Hf₇O₁₆Zr (I-4m2); r²SCAN; static k value 105.0
BiGaO3 (Pcca), holes; HSE06 + SOC; thermoelectric power (TEP) at 600 K with doping of 1e+18 per cubic centimetre 731 uV/K; thermoelectric power (TEP) at 600 K with doping of 1e+19 per cubic centimetre 532 uV/K; thermoelectric power (TEP) at 600 K with doping of 1e+20 per cubic centimetre 337 uV/K; thermoelectric power (TEP) at 600 K with doping of 1e+21 per cubic centimetre 158 uV/K
boron carbide (B₄C) (Cm); r²SCAN; direction-averaged coefficient of linear thermal expansion (CLTE) at 300 K 2.3 10⁻⁶/K; mean coefficient of linear thermal expansion from 300 to 1000 K 4.8 10⁻⁶/K; direction-averaged linear thermal expansivity at 300 K from a full quasi-harmonic calculation 2.3 10⁻⁶/K; Grüneisen parameter γ at 300 K 0.69; thermal pressure coefficient γV at 300 K 1.6 MPa/K; relative volume increase due to zero-point motion 1.20 % of volume [measured: B4C (R-3m): linear thermal expansion coefficient = 4.5 10⁻⁶/K (mean value)]
Bi₃ClO₄ (C2/c); r²SCAN; averaged Bi self-IFC 232 N/m; averaged O self-IFC 160 N/m; averaged Cl self-IFC 25 N/m
AgNi2VS4 (P-42m), at 300 K; r²SCAN; intragranular κ_lat along the a axis (grain size 100 nm) 1.4 W/m·K; intragrain lattice thermal conductivity along b for a grain size of 100 nm 1.4 W/m·K; intragranular κ_lat along the c axis (grain size 100 nm) 0.92 W/m·K
Na₂HPO₃·5H₂O (Pmn2₁); r²SCAN+rVV10; phonon free energy at 50 K 191 meV/atom; phonon free energy at 100 K 190 meV/atom; phonon free energy at 200 K 183 meV/atom; phonon free energy at 298 K 171 meV/atom; phonon free energy at 600 K 110 meV/atom; phonon free energy at 1000 K -13 meV/atom
LaNb₇O₁₂ (P2₁/c), negative charge carriers (e⁻); r²SCAN + SOC (remark: The undoped crystal's own electrons and holes change the coefficient by 10 μV/K or more up to 10¹⁹ per cm³ at 600 K and up to 10²⁰ at 900 K, and the second set's often at heavier doping and lower temperature too. Those values hang on the gap, and on giving electrons and holes the same relaxation time. r2SCAN usually makes a gap too narrow. In the DFT code and without spin-orbit coupling, HSE06 gives these bands a gap of 1.21 eV); max. power factor/τ (T = 300 K) 5.1 ×10¹⁰ W/(m K² s); max. power factor/τ (T = 600 K) 5.8 ×10¹⁰ W/(m K² s); max. power factor/τ (T = 900 K) 5.6 ×10¹⁰ W/(m K² s)
Li3AlSiO5 (Pna21); r²SCAN; single-axis rms displacement u_rms (Li, 0 K) 0.080 Å; single-axis rms displacement u_rms (Al, 0 K) 0.043 Å; single-axis rms displacement u_rms (Si, 0 K) 0.041 Å; single-axis rms displacement u_rms (O, 0 K) 0.055 Å